Computed values

formula; system; method; remark; activation energy for reaction out of the adsorbed state from the Arrhenius equation at 250 °C [eV]; log10 of the surface reaction rate constant relative to the adsorbed state, k in s⁻¹, T = 250 °C; log10 kr (reverse reaction, kr in s⁻¹) at 250 °C; log10 of the fraction of impinging molecules that react at 250 °C
methylated amorphous SiO2 (a model of SiOCH), with 2.8 Si-CH3 and 1.4 OH per nm²; reaction O-H* + MoCp2H2 → O-MoH(C5H5)2* + H2 (MoCp2H2 = bis(cyclopentadienyl)dihydridomolybdenum), 1.45 nm² cell, gas at 10 Pa; transition-state theory on optB88-vdW//r2SCAN+rVV10; "r2SCAN+rVV10 missed its lab check on sticking probabilities; one patch of a glass that a learned potential made; the slab may have a lower form; with estimated vibrations"; 1.67; -3.8; -3.2; -12.1